Computed values

Formula  Method  Remark  Adatom hop rate per path along the easy diffusion direction at 25 °C [s⁻¹]  Adatom hop rate per path along the easy diffusion direction at 100 °C [s⁻¹]  Adatom hop rate per path along the easy diffusion direction at 250 °C [s⁻¹]  Adatom hop rate per path along the easy diffusion direction at 400 °C [s⁻¹]
single Al atom adsorbed on Ag(111) at a biaxial strain of −3%  transition-state theory on r2SCAN+rVV10  not checked against measurements; only a scale, as the barrier is under 3 kT  2.6e+11  4.1e+11  6.9e+11  9.1e+11
isolated platinum adatom on the (110) surface of molybdenum subjected to 3% tensile biaxial strain  transition-state theory on RPBE with r2SCAN+rVV10's prefactor  not checked against measurements  9900  400000  2.6e+07  2.7e+08
single Pd adatom on monolayer MoTe2  transition-state theory on PBEsol with r2SCAN+rVV10's prefactor  the same calculation in r2SCAN+rVV10 missed its lab check on barriers  6700  400000  4.3e+07  5.8e+08
individual Ni atom on the (10-10) surface of Ru  transition-state theory on RPBE with PBEsol's prefactor  the same calculation in r2SCAN+rVV10 missed its lab check on barriers; the program warned about an electronic state; the slab's magnetism may be an artefact  1.2e+07  1.6e+08  3e+09  1.5e+10
individual N atom on the (100) surface of Pt  transition-state theory on RPBE with r2SCAN+rVV10's prefactor  the same calculation in r2SCAN+rVV10 missed its lab check on barriers  2.6e+08  2.1e+09  2.3e+10  8.8e+10
single H adatom on monolayer WS2  transition-state theory on HSE06//r2SCAN+rVV10 with r2SCAN+rVV10's prefactor  the same calculation in r2SCAN+rVV10 missed its lab check on barriers  8.1e+07  9.8e+08  1.8e+10  9.8e+10
individual Os atom on the (111) surface of Rh  transition-state theory on PBEsol  the same calculation in r2SCAN+rVV10 missed its lab check on barriers; functionals disagree on its spin  1.1e+06  2.1e+07  6.4e+08  4.3e+09
single P adatom on uncoated AlN(10-10)  transition-state theory on HSE06//r2SCAN+rVV10 with r2SCAN+rVV10's prefactor  the same calculation in r2SCAN+rVV10 missed its lab check on barriers; assumes that the spin changes freely along the path  1e-11  6.3e-07  0.18  190